Calculated properties

Compound, Symmetry, Method, Calculated E_gap [eV]
monoclinic Hf3Co2Pd2As4 (hafnium cobalt palladium arsenide), Pm, HSE06, 0.0
trigonal BaNiCo2Cl8 (barium nickel cobalt chloride), P-3, HSE06, 4.2
monoclinic Cs3Ce2AcSe6 (cesium cerium actinium selenide), C2/m, HSE06, 3.0
TlRuBr6, C2/m, HSE06, 1.2